free-standing HfO$_2$ slab (parent phase: monoclinic P21/c, orientation: (111), cation layers: 5), with 3 HCl taken up on each face per 49 Å² cell; r2SCAN+rVV10 (remark: not checked against measurements; sensitive to the arrangement of H); average cation Bader charge in cation layer 1 (counted from the surface with the higher vacuum level) 2.63 e; average cation Bader charge in cation layer 2 (counted from the surface with the higher vacuum level) 2.65 e; average cation Bader charge in cation layer 3 (counted from the surface with the higher vacuum level) 2.65 e; average cation Bader charge in cation layer 4 (counted from the surface with the higher vacuum level) 2.65 e; average cation Bader charge in cation layer 5 (counted from the surface with the higher vacuum level) 2.63 e
free-standing ZrO$_2$ slab (parent phase: tetragonal P42/nmc, orientation: (110), cation layers: 6), indexed on a 3.6 × 3.6 × 5.2 Å cell, bare; r2SCAN+rVV10 (remark: not checked against measurements; it may have no barrier to the lower form; only metastable); mean cation q$_{Bader}$ (cation layer 1 from the surface, two-face average) 2.61 e; mean cation q$_{Bader}$ (cation layer 2 from the surface, two-face average) 2.68 e; mean cation q$_{Bader}$ (cation layer 3 from the surface, two-face average) 2.68 e